{"formula": "one adsorbed Ge atom on an Mo(211) substrate", "xc": "r2SCAN+rVV10", "remark": "the slab's magnetism may be an artefact", "closest Mo separation at the energetically most favourable adsorption site [angstrom]": 2.57, "adsorption height at the most stable site, measured from the clean surface's topmost atom [angstrom]": 1.18, "net atomic charge from Bader analysis at the most stable site [e]": -0.57, "adatom local spin magnetic moment, magnitude, by Hirshfeld analysis at the energetically most favourable site [Bohr magnetons]": 0.00}